r2SCAN+rVV10 gives the etch step (*Si)2(*SiH)Si• + CF3I(g) → (*Si)2(*SiH)SiI + CF3(g) (the dangling bond taking I from CF3I) on H/Si(100)-(2×1) with H-Si-Si-H dimers (cell area 1.18 nm²) (remark: its k-points omit Γ, so the gap may be too wide) a pre-reaction highest occupied energy level of the slab with respect to vacuum of -5.10 eV, a vacuum-aligned LUMO level of the starting slab of -3.97 eV, a highest occupied energy level of the slab relative to vacuum after the reaction step and removal of any gaseous product of -5.44 eV and an E_LUMO of the reacted slab (E_vac = 0, any gas product removed) of -3.76 eV.

r2SCAN+rVV10 gives the reaction Y-O-H* + Ti(OMe)4 → Y-O-Ti(OMe)3* + MeOH (next cycle's ligand exchange; following O-H* + YCp3 → O-Y(C5H5)2* + CpH and then O-Y(C5H5)2* + H2O → O-Y(C5H5)(OH)* + CpH and then O-Y(C5H5)(OH)* + H2O → O-Y(OH)2* + CpH; the grafted Y is bonded to three O and one OH of the surface) on α-cristobalite SiO₂(101) with a single-silanol surface concentration of 4.9 × 10¹⁴ cm⁻² (cell area 1.63 nm²) (remark: a surface group had already gained or lost an atom, unlike in the equation; the reference surface relaxed to a lower form; the starting fragment isn't quite the equation's) a vacuum-aligned highest occupied eigenvalue of the initial slab of -6.77 eV, an E_LUMO − E_vac of the slab before reaction of -1.23 eV and a change in the slab's outward dipole per supercell on going from the initial surface to the saddle point of 0.07 e Å.

r2SCAN+rVV10 predicts that the reaction N-SiH3* + N2H4 → N-SiH2(NHNH2)* + H2 (co-reactant's ligand exchange; following N-H* + SiH3(NiPr2) → N-SiH3* + HNiPr2; the grafted Si is bonded to one NH of the surface) on β-Si₃N₄(0001) terminated with 6.0 NH₂ and 6.0 NH groups per nm² (cell area 1.50 nm²) has a vacuum-aligned highest occupied eigenvalue of the initial slab of -4.54 eV, an E_LUMO − E_vac of the slab before reaction of -0.64 eV, a highest occupied level of the slab relative to the vacuum level after the reaction and removal of any gaseous product of -4.59 eV and a post-reaction slab LUMO (vs. vacuum, any volatile product removed) of -0.66 eV.